DFT results

formula & space group & case & method & remark & result \\
\hline
AlSb & - & tin-on-aluminum substitution (Sn_Al), defects of charge +1 at 1 × 10²⁰ cm⁻³, no scattering by free electrons or holes & PBEsol (partly with r2SCAN force constants) + T-matrix and Boltzmann transport & the same calculation in r2SCAN missed its lab check on dopants that give free carriers; the defect's scattering is probably a little low & ⟨τ_ph-def⁻¹⟩ at 0.5 THz 0.059 ns⁻¹; ⟨τ_ph-def⁻¹⟩ at 1 THz 2.2 ns⁻¹; ⟨τ_ph-def⁻¹⟩ at 1.5 THz 49 ns⁻¹; ⟨τ_ph-def⁻¹⟩ at 2 THz 31 ns⁻¹; ⟨τ_ph-def⁻¹⟩ at 3 THz 7.6 ns⁻¹ \\
InAs & - & oxygen-on-arsenic substitution (O_As), defects of charge +1 at 1 × 10²⁰ cm⁻³, no scattering by free electrons or holes & r2SCAN + T-matrix and Boltzmann transport & this method missed its lab check on dopants that give free carriers; the defect's scattering is probably a little low; the host's gap nearly or wholly closes in this functional; rough, as an atom is too loosely held to be harmonic & ⟨τ_ph-def⁻¹⟩ at 0.5 THz 15 ns⁻¹; ⟨τ_ph-def⁻¹⟩ at 1 THz 21 ns⁻¹; ⟨τ_ph-def⁻¹⟩ at 1.5 THz 39 ns⁻¹; ⟨τ_ph-def⁻¹⟩ at 2 THz 69 ns⁻¹ \\
diamond (C) & - & substitutional chromium dopant (Cr_C), 1×10^20 uncharged defects per cm³, each with 2 unpaired electrons & HSE06 (partly with r2SCAN force constants) + T-matrix and Boltzmann transport & the same calculation in r2SCAN missed its lab check; leaves out scattering by the defect's spin or reorientation; from a small supercell, whose images affect the defect strongly & ⟨τ_ph-def⁻¹⟩ at 4 THz 1.7 ns⁻¹; ⟨τ_ph-def⁻¹⟩ at 6 THz 61 ns⁻¹; ⟨τ_ph-def⁻¹⟩ at 8 THz 270 ns⁻¹; ⟨τ_ph-def⁻¹⟩ at 12 THz 64 ns⁻¹; ⟨τ_ph-def⁻¹⟩ at 16 THz 150 ns⁻¹; ⟨τ_ph-def⁻¹⟩ at 24 THz 120 ns⁻¹ \\
GaN & - & tungsten-on-gallium substitution (W_Ga), defects of charge +3 at 1 × 10²⁰ cm⁻³, no scattering by free electrons or holes & HSE06 (partly with r2SCAN force constants) + T-matrix and Boltzmann transport & the same calculation in r2SCAN missed its lab check on dopants that give free carriers; the defect's scattering is probably a little low; from a small supercell, whose images affect the defect strongly & ⟨τ_ph-def⁻¹⟩ at 1 THz 0.19 ns⁻¹; ⟨τ_ph-def⁻¹⟩ at 1.5 THz 1.1 ns⁻¹; ⟨τ_ph-def⁻¹⟩ at 2 THz 4.1 ns⁻¹; ⟨τ_ph-def⁻¹⟩ at 3 THz 39 ns⁻¹; ⟨τ_ph-def⁻¹⟩ at 4 THz 110 ns⁻¹; ⟨τ_ph-def⁻¹⟩ at 6 THz 110 ns⁻¹ \\
4H-SiC & - & lead-on-silicon substitution (Pb_Si), 4H, hexagonal silicon site, neutral charge state, defect density 1e20 cm⁻³ & HSE06 (partly with r2SCAN force constants) + T-matrix and Boltzmann transport & the same calculation in r2SCAN missed its lab check; from a small supercell, whose images affect the defect strongly & ⟨τ_ph-def⁻¹⟩ at 2 THz 6.9 ns⁻¹; ⟨τ_ph-def⁻¹⟩ at 3 THz 290 ns⁻¹; ⟨τ_ph-def⁻¹⟩ at 4 THz 410 ns⁻¹; ⟨τ_ph-def⁻¹⟩ at 6 THz 71 ns⁻¹; ⟨τ_ph-def⁻¹⟩ at 8 THz 61 ns⁻¹; ⟨τ_ph-def⁻¹⟩ at 12 THz 74 ns⁻¹ \\
corundum-type Ga2O3 & - & carbon-on-gallium substitution (C_Ga), q = +1, C relaxed off-site, no electron–phonon scattering, defect density 1e20 cm⁻³ & PBEsol (partly with r2SCAN force constants) + T-matrix and Boltzmann transport & the same calculation in r2SCAN missed its lab check on dopants that give free carriers; the defect's scattering is probably a little low & ⟨τ_ph-def⁻¹⟩ at 1.5 THz 6.8 ns⁻¹; ⟨τ_ph-def⁻¹⟩ at 2 THz 21 ns⁻¹; ⟨τ_ph-def⁻¹⟩ at 3 THz 110 ns⁻¹; ⟨τ_ph-def⁻¹⟩ at 4 THz 130 ns⁻¹; ⟨τ_ph-def⁻¹⟩ at 6 THz 140 ns⁻¹; ⟨τ_ph-def⁻¹⟩ at 8 THz 170 ns⁻¹ \\
α-Al2O3 & - & hafnium-on-aluminum substitution (Hf_Al), defects of charge +1 at 1 × 10²⁰ cm⁻³, no scattering by free electrons or holes & PBEsol (partly with r2SCAN force constants) + T-matrix and Boltzmann transport & the same calculation in r2SCAN missed its lab check on dopants that give free carriers; the defect's scattering is probably a little low & ⟨τ_ph-def⁻¹⟩ at 2 THz 6.2 ns⁻¹; ⟨τ_ph-def⁻¹⟩ at 3 THz 230 ns⁻¹; ⟨τ_ph-def⁻¹⟩ at 4 THz 290 ns⁻¹; ⟨τ_ph-def⁻¹⟩ at 6 THz 87 ns⁻¹; ⟨τ_ph-def⁻¹⟩ at 8 THz 100 ns⁻¹; ⟨τ_ph-def⁻¹⟩ at 12 THz 130 ns⁻¹ \\
AlN & - & antimony-on-aluminum substitution (Sb_Al), N_defect = 1E+20 cm-3, zero defect charge & PBEsol (partly with r2SCAN force constants) + T-matrix and Boltzmann transport & the same calculation in r2SCAN missed its lab check & ⟨τ_ph-def⁻¹⟩ at 2 THz 49 ns⁻¹; ⟨τ_ph-def⁻¹⟩ at 3 THz 150 ns⁻¹; ⟨τ_ph-def⁻¹⟩ at 4 THz 190 ns⁻¹; ⟨τ_ph-def⁻¹⟩ at 6 THz 100 ns⁻¹; ⟨τ_ph-def⁻¹⟩ at 8 THz 120 ns⁻¹; ⟨τ_ph-def⁻¹⟩ at 12 THz 120 ns⁻¹ \\
InP & - & yttrium-on-indium substitution (Y_In), N_defect = 1E+20 cm-3, zero defect charge & PBEsol (partly with r2SCAN force constants) + T-matrix and Boltzmann transport & the same calculation in r2SCAN missed its lab check & ⟨τ_ph-def⁻¹⟩ at 0.5 THz 0.17 ns⁻¹; ⟨τ_ph-def⁻¹⟩ at 1 THz 5.1 ns⁻¹; ⟨τ_ph-def⁻¹⟩ at 1.5 THz 57 ns⁻¹; ⟨τ_ph-def⁻¹⟩ at 2 THz 35 ns⁻¹; ⟨τ_ph-def⁻¹⟩ at 3 THz 1.4 ns⁻¹ \\
BN & F-43m & hydrogen interstitial (H_i), defects of charge -1 at 1 × 10²⁰ cm⁻³, no scattering by free electrons or holes & HSE06 (partly with r2SCAN force constants) + T-matrix and Boltzmann transport & the same calculation in r2SCAN missed its lab check on dopants that give free carriers; the defect's scattering is probably a little low & ⟨τ_ph-def⁻¹⟩ at 3 THz 0.15 ns⁻¹; ⟨τ_ph-def⁻¹⟩ at 4 THz 0.51 ns⁻¹; ⟨τ_ph-def⁻¹⟩ at 6 THz 3.6 ns⁻¹; ⟨τ_ph-def⁻¹⟩ at 8 THz 22 ns⁻¹; ⟨τ_ph-def⁻¹⟩ at 12 THz 170 ns⁻¹; ⟨τ_ph-def⁻¹⟩ at 16 THz 100 ns⁻¹ \\
ZnO & - & nickel-on-zinc substitution (Ni_Zn), defect conc. 1E20/cm3, q = +1, 3 unpaired e⁻, excl. free-carrier scattering & r2SCAN + T-matrix and Boltzmann transport & this method missed its lab check on dopants that give free carriers; the defect's scattering is probably a little low; leaves out scattering by the defect's spin or reorientation; the longest shear waves are probably too slow & ⟨τ_ph-def⁻¹⟩ at 0.5 THz 0.0078 ns⁻¹; ⟨τ_ph-def⁻¹⟩ at 1 THz 0.10 ns⁻¹ \\
zinc-blende GaAs & F-43m & vacancy on Ga's site, charge -3, no free-carrier scattering, 1e20 defects/cm³ & r2SCAN + T-matrix and Boltzmann transport & this method missed its lab check on dopants that give free carriers; the defect's scattering is probably a little low; the change in the bonds probably reaches beyond the atoms calculated; a lower structure may have been missed; this charge state may not be the stable one & ⟨τ_ph-def⁻¹⟩ at 0.5 THz 0.13 ns⁻¹; ⟨τ_ph-def⁻¹⟩ at 1 THz 2.6 ns⁻¹; ⟨τ_ph-def⁻¹⟩ at 1.5 THz 21 ns⁻¹; ⟨τ_ph-def⁻¹⟩ at 2 THz 61 ns⁻¹; ⟨τ_ph-def⁻¹⟩ at 3 THz 82 ns⁻¹; ⟨τ_ph-def⁻¹⟩ at 4 THz 160 ns⁻¹ \\
GaP & - & hydrogen-on-phosphorus substitution (H_P), q = +2, H relaxed off-site, no electron–phonon scattering, defect density 1e20 cm⁻³ & PBEsol (partly with r2SCAN force constants) + T-matrix and Boltzmann transport & the same calculation in r2SCAN missed its lab check on dopants that give free carriers; the defect's scattering is probably a little low; rough, as an atom is too loosely held to be harmonic & ⟨τ_ph-def⁻¹⟩ at 0.5 THz 0.39 ns⁻¹; ⟨τ_ph-def⁻¹⟩ at 1 THz 11 ns⁻¹; ⟨τ_ph-def⁻¹⟩ at 1.5 THz 210 ns⁻¹; ⟨τ_ph-def⁻¹⟩ at 2 THz 130 ns⁻¹; ⟨τ_ph-def⁻¹⟩ at 3 THz 82 ns⁻¹ \\
ZnInGaO4 & R3m & yttrium-on-gallium substitution (Y_Ga), modeled as ordered, uncharged defects at 1E20/cm³ & r2SCAN + T-matrix and Boltzmann transport & this method missed its lab check; the real, disordered material conducts heat much less well & ⟨τ_ph-def⁻¹⟩ at 0.5 THz 0.0047 ns⁻¹; ⟨τ_ph-def⁻¹⟩ at 1 THz 0.089 ns⁻¹; ⟨τ_ph-def⁻¹⟩ at 1.5 THz 0.62 ns⁻¹; ⟨τ_ph-def⁻¹⟩ at 2 THz 4.9 ns⁻¹; ⟨τ_ph-def⁻¹⟩ at 3 THz 41 ns⁻¹; ⟨τ_ph-def⁻¹⟩ at 4 THz 43 ns⁻¹ \\
Si & - & substitutional erbium dopant (Er_Si), q = -1, Er relaxed off-site, no electron–phonon scattering, defect density 1e20 cm⁻³ & HSE06 (partly with r2SCAN force constants) + T-matrix and Boltzmann transport & the same calculation in r2SCAN missed its lab check on dopants that give free carriers; from a small supercell, whose images affect the defect strongly; rough, as an atom is too loosely held to be harmonic & ⟨τ_ph-def⁻¹⟩ at 1 THz 580 ns⁻¹; ⟨τ_ph-def⁻¹⟩ at 1.5 THz 13 ns⁻¹; ⟨τ_ph-def⁻¹⟩ at 2 THz 190 ns⁻¹; ⟨τ_ph-def⁻¹⟩ at 3 THz 100 ns⁻¹; ⟨τ_ph-def⁻¹⟩ at 4 THz 180 ns⁻¹; ⟨τ_ph-def⁻¹⟩ at 6 THz 170 ns⁻¹ \\
MgO & - & phosphorus interstitial (P_i), defects of charge +3 at 1 × 10²⁰ cm⁻³, no scattering by free electrons or holes & r2SCAN + T-matrix and Boltzmann transport & this method missed its lab check on dopants that give free carriers; the defect's scattering is probably a little low & ⟨τ_ph-def⁻¹⟩ at 2 THz 17 ns⁻¹; ⟨τ_ph-def⁻¹⟩ at 3 THz 94 ns⁻¹; ⟨τ_ph-def⁻¹⟩ at 4 THz 240 ns⁻¹; ⟨τ_ph-def⁻¹⟩ at 6 THz 450 ns⁻¹; ⟨τ_ph-def⁻¹⟩ at 8 THz 330 ns⁻¹; ⟨τ_ph-def⁻¹⟩ at 12 THz 340 ns⁻¹ \\